First-principles data

DFT (r2SCAN) predicts that MgZnZr2O6 (No. 8) has a formation energy from the elements of -3.09 eV atom⁻¹.

DFT (PBE) predicts that ScGa2AlO6 (No. 146) has a volume per atom of 10.1 Å³ per atom.

DFT (LDA) gives HfMo2Cr (No. 10) a volume per atom of 15.1 Å³ per atom.

DFT (PBE) gives GdSeS (P4/nmm) a unit cell dimension a of 4.002 angstrom, a cell length c of 8.223 angstrom, a mass density of 6.764 g/cc, an avg. NN distance r_NN of 2.828 angstrom, a minimum first-shell distance around S of 2.827 angstrom and a distance from S to its farthest first-shell neighbor of 2.903 angstrom.

In the lab, Ge (Fd-3m) shows a highest zone-centre phonon of 301 cm⁻¹ (diamond type, Raman scattering). LAK predicts that germanium (remark: without LO-TO splitting) has an ω_max(Γ) of 291 cm-1.

PBE+U predicts that Co3Nb4O12F2 (R-3m) has a net magnetic moment μ of 0.14 μ_B/atom.

DFT (PBEsol) predicts that NbTiN2 (No. 123) ((100) plane strained biaxially by -1%) has a mean density of states in a window of roughly ±0.2 eV centred on E_F of 0.435 states/eV per atom, a mean carrier speed at the Fermi energy of 8.109 10⁵ m/s, a strain energy of 4.363 meV/atom and an average in-plane stress (tensile positive) of -6.289 GPa.

PET-OMat-S (machine-learned potential) predicts that CoRuGeSi (No. 6) has a formation energy from the elements of -0.34 eV atom⁻¹.

rev-vdW-DF2 predicts that Ge3SO6 (No. 63) (under 1 GPa) has a distance from Ge to its farthest first-shell neighbor of 2.244 angstrom and a volumetric strain of -2.403 %.

DFT (PBE) predicts that a freestanding sheet of calcium hydride iodide has an electron effective mass m* of 0.63 m₀.

MACE-MPA-0 (machine-learned potential) gives Bi2RuFeO6 (R3) (-3.6% biaxial strain in the (0001) plane) a strain energy of 21.54 meV/atom and an average in-plane stress (tensile positive) of -7.277 GPa.

HSE06@PBE gives ZrSi2O6 (No. 21) (under 4 GPa) a calculated E_g^dir of 7.074 eV.

PBEsol+U gives ScSn2VO6 (No. 123) a volume per atom of 12.3 Å³ per atom.

DFT (PBEsol) gives Cd5HgS3Se3 (No. 8) ((001) plane strained biaxially by +2%) an electron effective mass m* of 0.05 m₀.

rev-vdW-DF2 gives MgSn3O4 (No. 99) an electron effective mass m* of 0.49 m₀.

MACE-MPA-0 (machine-learned potential) gives PtIr7Ge7Si (No. 8) a Voigt–Reuss–Hill shear modulus of 70.16 GPa, an isotropic Young's modulus in the Voigt–Reuss–Hill (VRH) scheme of 185.3 GPa, a Poisson's ratio from the Hill-averaged bulk and shear moduli of 0.320, a polycrystalline longitudinal sound velocity of 4.417 km/s, a polycrystalline transverse sound velocity of 2.271 km/s and a Debye temperature from elastic constants of 301.4 K.

PET-OMAD-S (machine-learned potential) gives cubic double perovskite caesium silver indium bromide a polycrystalline longitudinal sound velocity of 2.860 km/s, a polycrystalline transverse sound velocity of 1.437 km/s and a Debye temperature from elastic constants of 150.3 K.

DFT (PBEsol) gives wurtzite gallium monophosphide ((11-20) plane strained biaxially by +4.5%) a strain energy of 43.59 meV/atom and an average in-plane stress (tensile positive) of 7.423 GPa.

DFT (r2SCAN) predicts that a freestanding sheet of Sb2SeTe2 (uniaxial strain of +1.5% parallel to the shortest primitive vector, no Poisson relaxation) has an avg. NN distance r_NN of 2.954 angstrom, a thickness d from the bottommost to the topmost atom of 7.198 angstrom, a minimum first-shell distance around Sb of 2.806 angstrom and a distance from Sb to its farthest first-shell neighbor of 3.186 angstrom.

DFT (PBEsol) gives Sr2ScNbO6 (Pmm2) (remark: doubtful) a hole effective mass m_h* harmonically averaged over directions of 1.551 m₀.

DFT (PBE) predicts that Hf3NbO8 (No. 115) has a volume per atom of 11.1 Å³ per atom.

PBEsol+D3(BJ) gives SnSi3CGe3 (No. 25) (-3.6% biaxial strain parallel to (001), zero out-of-plane strain) a mean density of states in a window of roughly ±0.2 eV centred on E_F of 0.138 states/eV per atom.

DFT (PBEsol) gives cubic spinel cadmium dichromium tetraoxide (NSP calculation) a total energy with respect to the ferromagnetically initialized calculation of 1358 meV per Cr atom.

PBE+D3(BJ) predicts that Al4PAs2Sb (Pm) has a hole effective mass m_h* harmonically averaged over directions of 0.364 m₀.